DFT results

wurtzite AlN in P63mc, Ti on Al's site, charge 0, spin 1/2, about Cs symmetry, nucleus: Al with 4 N at 1.88 to 1.90 Å, 3.03 Å from the atom with the most spin, mean of 2 alike | PBEsol on HSE06 geometries (remark: the isotropic part lacks core polarization) | isotropic ²⁷Al hyperfine coupling a 21.7 MHz | axial ²⁷Al hyperfine coupling b (A∥ = a + 2b) 0.66 MHz
alpha-alumina in R3̄c, (Zn_Al + C_O) complex, charge -1, spin 1, about C1 symmetry, nucleus: Al with 5 O at 1.86 to 1.99 Å and 1 C at 1.94 Å, 1.94 Å from the atom with the most spin | hybrid DFT (HSE06) (remark: the isotropic part lacks core polarization) | isotropic ²⁷Al hyperfine coupling a 29.3 MHz | axial ²⁷Al hyperfine coupling b (A∥ = a + 2b) 5.20 MHz
alpha-quartz SiO2 in P3221, Al on Si's site next to S on O's site, charge 0, spin 1/2, about C1 symmetry, nucleus: Al with 3 O at 1.69 to 1.71 Å and 1 S at 2.33 Å, part of the defect, 2.33 Å from the atom with the most spin | hybrid DFT (HSE06) (remark: the isotropic part lacks core polarization) | isotropic ²⁷Al hyperfine coupling a -13.6 MHz | axial ²⁷Al hyperfine coupling b (A∥ = a + 2b) -0.16 MHz
m-zirconia, (F_O + Al_Zr) complex, charge +1, spin 1/2, on the O site with 3 Zr at a mean 2.09 Å, about C1 symmetry, nucleus: Al with 5 O at 1.85 to 1.98 Å, part of the defect, 2.93 Å from the atom with the most spin | r2SCAN on HSE06 geometries (remark: a lower, rearranged state exists; the isotropic part lacks core polarization) | isotropic ²⁷Al hyperfine coupling a -4.65 MHz | axial ²⁷Al hyperfine coupling b (A∥ = a + 2b) 0.45 MHz